Simulation summary

Formula	System	Method	Remark	Result
Fe5 cluster on Rh(111)	most favorable stacked or standing-up configuration	GGA-PBEsol	-	shortest intracluster Fe–Fe distance 2.33 Å; closest contact with a surface Rh atom 2.39 Å; net Bader charge of the cluster 1.34 e; cluster-projected net spin moment, Hirshfeld scheme 15.4 Bohr magnetons; E_adh (vs. isolated cluster at its as-adsorbed geometry, positive if bound) 11.71 eV
Fe 4-mer on clean Si(100) reconstructed p(2×2) with buckled dimers	most favorable stacked or standing-up configuration	r²SCAN+rVV10	may include a change of the surface itself; an atom lies within the surface; the lowest form lies wholly beneath the top layer	shortest intracluster Fe–Fe distance 2.27 Å; closest contact with a surface Si atom 2.26 Å; cluster-projected net spin moment, Hirshfeld scheme 9.3 Bohr magnetons; E_adh (vs. isolated cluster at its as-adsorbed geometry, positive if bound) 10.20 eV